{"formula": "Ba7SrIr2S12", "sg": "R32", "xc": "DFT-PBEsol", "calculated bandgap energy [eV]": 0.00}
{"formula": "Ta3V3Co10", "sg": "Imm2", "xc": "DFT-PBEsol", "atomic volume [Å3/atom]": 11.8}
{"formula": "Sr2La2O5", "sg": "Cmce", "case": "(001) slab, 10.2 Å film", "xc": "MACE-MPA-0 (machine-learned potential)", "γ_surf [J m⁻²]": 1.18}
{"formula": "FeCuO3", "sg": "R-3", "xc": "PBEsol+SOC", "remark": "not the ground state", "largest atomic spin magnetic moment [μ_B]": 1.875, "largest magnitude of the atomic orbital moment μL [μ_B]": 0.028}
{"formula": "RhPd4Ni4", "case": "slab cut parallel to the (100) plane, about 8 Å thick (on the ordered crystal's own axes)", "xc": "DFT-r2SCAN", "workfunction [eV]": 4.51}
{"formula": "roquesite (copper indium sulfide)", "case": "In-site Ru, 1 in 8", "xc": "SOGGA11", "total spin moment per cell [μ_B]": 0.909, "largest atomic spin magnetic moment [μ_B]": 0.504}
{"formula": "Sc5As4Se", "sg": "I4/m", "case": "(110) surface, 6.0 Å film", "xc": "DFT-PBEsol", "workfunction [eV]": 3.91}
{"formula": "In3Al3P5Sb", "sg": "P3m1", "case": "Al-site Ge (site 2 of 3), 1 in 12", "xc": "PET-OMAD-S (machine-learned potential)", "ΔE_sub [eV]": 1.44}
{"formula": "ZrTiI4", "case": "sheet", "xc": "DFT-HSE06", "calculated energy gap between occupied and unoccupied states [eV]": 0.589}
{"formula": "CsYbS2", "sg": "R-3m", "case": "(11-20) slab, 4.0 Å film", "xc": "DFT-PBEsol", "remark": "4f levels left out", "ionization potential (IP) [eV]": 5.12}
{"formula": "PdSe2", "sg": "Pa-3", "case": "O substituting for Se, 1 in 16", "xc": "DFT-PBEsol", "DOS within ~0.4 eV of EF [states/eV per atom]": 0.574}
{"formula": "TaCuGaAl", "sg": "Pmmm", "case": "neutral Ga antisite on the Cu site, 32-atom cell, from the pure elements", "xc": "r²SCAN+SOC", "remark": "doubtful: it includes the strain energy of another functional's geometry", "defect formation energy [eV]": 0.33}
{"formula": "CaHe2ZrF6", "sg": "Fm-3m", "case": "neutral Zr vacancy, 40-atom cell, from the pure elements", "xc": "DFT (LDA)", "remark": "doubtful: it includes the strain energy of another functional's geometry", "defect formation energy [eV]": 25.28}
{"formula": "Ca3Pd2In3Ge", "sg": "P31m", "case": "neutral Ca interstitial, 27-atom cell", "xc": "DFT-r2SCAN", "DOS within ~0.4 eV of EF [states/eV per atom]": 0.398}
{"formula": "NiPd2Tl", "sg": "P4/mmm", "xc": "MACE-MPA-0 (machine-learned potential)", "atomic volume [Å3/atom]": 16.1}
{"formula": "WRu6Al5", "sg": "Cmmm", "case": "(010) slab, 19.0 Å film", "xc": "DFT-HSE06", "DOS within ~0.2 eV of EF [states/eV per atom]": 0.304}